Calculated properties

crystal, system, theory, remark, quadrupole coupling C_Q of ⁶⁷Zn [MHz]
amorphous InGaZnO4 (cooled at 3 K/ps), "Zn atom (bonded to 4 O; 3.70 Å from the defect) at an O vacancy holding two H (charge +2; as one H on metal and a hydroxyl; the missing O was bonded to 3 In and 1 Zn; nearest metals In at 2.1 Å, In at 2.1 Å, In at 2.6 Å, Zn at 2.7 Å and Ga at 3.2 Å)", LAK on r2SCAN geometries, such values missed their lab check; a learned potential made the glass, 18.8